Computed values

DFT (PBEsol) run on Hf diffusion along the Σ11 symmetric tilt grain boundary of fcc Ir with boundary plane (113) and tilt axis [1-10] (remark: the same calculation in r2SCAN missed its lab check) finished: energy penalty for substitutional occupancy by Hf relative to its most stable state there = 0.00 eV, relative energy of the substitutional Hf–vacancy pair on Ir sites, referenced to the most stable Hf state there = 0.99 eV